formula, symmetry, system, functional, remark, result
Ni3Si, "Pm-3m, No. 221", tin on the silicon site, r2SCAN, -, Bader charge on Sn 0.65 e; magnetic moment on the Sn atom 0.01 Bohr magnetons; relaxation volume 8.8 Å³; d_min(Sn-Ni) 2.54 Å
Fe, "Im-3m, No. 229", "cleavage along a (100) plane doped with Sn at Fe sites, 3.22 Sn atoms/nm² (1 per 4 primitive surface cells), charge-neutral supercell, cleaved between atomic layers 1.39 Å apart, Sn on the relaxed cleavage surface", PBEsol, -, Bader charge on Sn 0.04 e; d_min(Sn-Fe) 2.71 Å; z(Sn) − z(topmost host atom) 0.51 Å; magnetic moment on the Sn atom 0.09 Bohr magnetons
α-SnO, P4/nmm, "K on Sn's site next to interstitial H, charge 0", r2SCAN, -, QTAIM charge of a single Sn atom 4.8 Å away from the defect centre 1.31 e; QTAIM charge of a single Sn atom 5.3 Å away from the defect centre 1.31 e; QTAIM charge of a single O atom 5.6 Å away from the defect centre -1.31 e
substitutional Sn on the Ni site in amorphous Ni60Nb40, -, site-averaged, r2SCAN, a learned potential made the glass, Bader charge of Sn -0.29 e; Bader volume of Sn 18.8 Å³; local magnetic moment of Sn 0 Bohr magnetons; distance between Sn and the closest atom 2.50 Å
ZrC, Fm-3m, "Sn migration by the vacancy mechanism, on C's site, paired with a vacancy of C", r2SCAN, -, net Bader charge of the Sn atom in the transition state -0.48 e; Sn magnetic moment at the saddle point 0 Bohr magnetons; defect relaxation volume in the saddle-point configuration 27.3 Å³; d_min(Sn-C) at the TS 2.16 Å; d_min(Sn-Zr) at the TS 2.61 Å
TiSi2, Cmcm, "Sn migration by the vacancy mechanism, on Si's site, paired with a vacancy of Si, axes a < c < b", r2SCAN, -, net Bader charge of the Sn atom in the transition state -0.17 e; Sn magnetic moment at the saddle point 0 Bohr magnetons; defect relaxation volume in the saddle-point configuration 5.5 Å³; d_min(Sn-Si) at the TS 2.62 Å; d_min(Sn-Ti) at the TS 2.71 Å
OsAl, Pm-3m, Sn on Al's site, r2SCAN, -, Bader charge on Sn 0.87 e; magnetic moment on the Sn atom 0 Bohr magnetons; relaxation volume 6.8 Å³; d_min(Sn-Os) 2.65 Å; d_min(Sn-Al) 3.03 Å
HfN, "Fm-3m, No. 225", "vacancy-mediated tin diffusion, substituting for Hf, as a complex with a vacant Hf site", r2SCAN, -, "net atomic charge of Sn from Bader analysis, lowest-energy state 1.97 e; μ(Sn) in the lowest-energy state 0 Bohr magnetons; relaxation volume in the lowest-energy state 0.0 Å³; minimum Sn-N distance in the ground state 2.16 Å"
MoP, "P-6m2, No. 187", "vacancy-mediated tin diffusion, substituting for Mo, as a complex with a vacant Mo site", r2SCAN, a structure wasn't relaxed in its final electronic state, "net atomic charge of Sn from Bader analysis, lowest-energy state 0.95 e; μ(Sn) in the lowest-energy state 0 Bohr magnetons; relaxation volume in the lowest-energy state 9.1 Å³; minimum Sn-P distance in the ground state 2.58 Å; minimum Sn-Mo distance in the ground state 3.16 Å"
VN, "P-6m2, No. 187", "vacancy-mediated tin diffusion, substituting for N, as a complex with a vacant N site", r2SCAN, a structure wasn't relaxed in its final electronic state, net Bader charge of the Sn atom in the transition state -0.30 e; Sn magnetic moment at the saddle point 0.04 Bohr magnetons; defect relaxation volume in the saddle-point configuration 23.3 Å³; d_min(Sn-V) at the TS 2.30 Å; d_min(Sn-N) at the TS 2.69 Å
Cu, "Fm-3m, No. 225", "cleavage along a (111) plane doped with Sn at Cu sites, Sn coverage 2.01 atoms nm⁻² or 1 per 9 primitive 1×1 cells of the plane, no net cell charge, cut through a 2.06 Å interlayer gap, Sn embedded in the bulk before separation", r2SCAN, -, Bader charge on Sn 0.38 e; d_min(Sn-Cu) 2.586 Å; dilation normal to the plane of the sheet 0.12 Å
IrSi, "Pnma, No. 62", "added Sn atom, in a Si site, the original Si pushed off it", r2SCAN, -, Bader charge on Sn 0.96 e; magnetic moment on the Sn atom 0 Bohr magnetons; relaxation volume 23.8 Å³; d_min(Sn-Ir) 2.62 Å; d_min(Sn-Si) 2.83 Å